With PBE0-D3(BJ)/SMD//B3LYP-D4, we obtain for aqueous-phase Si–O bond breaking in the Si(OH)3-OB(OH)2 borosilicate-glass cluster model by HF and HCl (with 3 extra water molecules treated explicitly, 1 mol L⁻¹ preassembled etchant, via an associative pathway) (remark: this method missed its lab check) a G_rel of the reactant complex (RC) at 25 °C, with the infinitely separated reactants set to zero of 12.8 kJ mol⁻¹, a ΔG‡(TS1) vs. separated reactants (Si–F formation + H transfer, 25 °C) of 54.4 kJ mol⁻¹, a relative free energy ΔG of the adduct IM1 at 25 °C (separated reactants taken as zero) of 27.3 kJ mol⁻¹, a free energy of the hydrogen-transfer transition state TS2 with respect to the isolated reactants at 25 °C of 34.8 kJ mol⁻¹, a G(INT2, adduct) − G(separated reactants) at 25 °C of 28.2 kJ mol⁻¹ and a Gibbs free energy change from the isolated reactants to transition state 3 (silicon–oxygen bond scission) at 25 °C of 30.5 kJ mol⁻¹.
Calculations on HF2⁻ attack on a WO2(OH)-OWO2OH cluster representing WO3 with W–O bond rupture in aqueous medium (microsolvated with 1 extra explicit H₂O, c(etchant) = 1 mol L⁻¹, new group adds to the metal first) with ωB97M-V/SMD//B3LYP-D4 (remark: this method missed its lab check; includes the metal's uptake of water; the metal may hold too few waters; with so few waters the separated reactants lie too high, so the etchant seems too reactive; forms with a further bridge, which can be much lower, were left out) yield a G_rel of the reactant complex (RC) at 25 °C, with the infinitely separated reactants set to zero of -16.3 kJ mol⁻¹, a ΔG of the first intermediate (bond unbroken, new non-aqua ligand on the metal) vs. separated reactants at 25 °C of -59.7 kJ mol⁻¹, a free energy of the second transition state (W–F bond formation and hydrogen transfer) with respect to the isolated reactants at 25 °C of -29.2 kJ mol⁻¹, a G_rel of intermediate 2 after coordination of a new non-water ligand to the metal and before bond cleavage (25 °C, reference: separated reactants) of -85.0 kJ mol⁻¹, a Gibbs free energy change from the isolated reactants to transition state 3 (tungsten–oxygen bond scission) at 25 °C of -46.5 kJ mol⁻¹ and a relative Gibbs energy of the post-reaction complex (25 °C, separated reactants as zero) of -65.7 kJ mol⁻¹.